BaPd₂Al₅ (010) surface (Immm, #71), t_film = 11.0 Å
functional: r²SCAN
surface energy: 1.17 J/m^2

Hg₆SSe₅ (P1, #1), Br_Se defect (site 5 of 5), 1-in-10 replacement
functional: HSE06
theoretical energy gap between occupied and unoccupied states: 0.000 eV

CaAu₆Ge₂ (P4/mmm, #123), Zn_Au defect (12-fold site), 1-in-24 replacement
functional: r²SCAN
lattice parameter a: 4.460 Å
c-axis length: 8.641 Å
avg. dopant–NN distance (12 neighbors): 2.924 Å
ΔV/V (per-atom volumes): -0.522 %

AgBF₅ (P4/n, #85)
functional: r²SCAN
enthalpy of formation: -2.31 eV/atom

Mn₂VGeN (I4/mcm, #140)
functional: r²SCAN
remark: doubtful
density of states N(E) averaged over approximately EF ± 0.4 eV: 0.547 states/eV per atom
spin polarization ratio near the Fermi energy: -42.46 %
largest atomic spin magnetic moment: 3.461 μ_B

In₄Al₅GaAs₈Bi₂ (C2, #5)
functional: PBEsol
enthalpy of formation: -0.20 eV/atom

gold, Ru_Au defect, 1-in-27 replacement
functional: HSE06
density of states N(E) averaged over approximately EF ± 0.4 eV: 0.332 states/eV per atom

Ta₅Ga₃, (100) slab, with a thickness of about 10 Å
functional: PBEsol
lattice parameter a: 5.062 Å
lattice constant b: 10.16 Å
mean nearest-neighbour distance: 2.627 Å
distance between the outermost atomic planes: 9.014 Å

Hf3Zr3ZnBi2 (P31m), neutral Zn-on-Zr antisite, 27-atom cell
functional: PBEsol
density of states N(E) averaged over approximately EF ± 0.4 eV: 0.664 states/eV per atom

Ir₃Rh₂ (110) surface (I4/mmm, #139), t_film = 5.7 Å
functional: vdW-DF
work function: 5.01 eV

Y₄ON (F222, #22)
functional: r²SCAN
density of states N(E) averaged over approximately EF ± 0.4 eV: 0.682 states/eV per atom
alloy formation enthalpy from the I41/amd parent compounds Y₂O and Y₂N: -12.15 meV/atom

Co₂Zn₂Ga (100) surface (P4/mbm, #127), t_film = 8.8 Å
functional: HSE06
density of states N(E) averaged over approximately EF ± 0.2 eV: 0.231 states/eV per atom
spin polarization ratio near the Fermi energy: 35.94 %
largest atomic spin magnetic moment: 1.903 μ_B

Al₂SiSe (I-42d, #122)
functional: HSE06
theoretical energy band gap: 1.80 eV

CoNiCuAl₂ (11-20) surface (P3m1, #156), t_film = 7.8 Å
functional: r²SCAN
density of states N(E) averaged over approximately EF ± 0.2 eV: 0.665 states/eV per atom

BeHg₃S₂Te₂ (Cm, #8)
functional: r²SCAN
lattice parameter a: 7.347 Å
lattice constant b: 4.243 Å
c-axis length: 14.23 Å
density: 7.068 g/cm3
mean nearest-neighbour distance: 2.457 Å
mean nearest-neighbour (NN) separation for beryllium: 2.052 Å

aluminum thiophosphate (C2/m, #12)
functional: PET-OMat-S+D3(BJ) (machine-learned potential)
remark: without LO-TO splitting
ω_max(Γ): 593 1/cm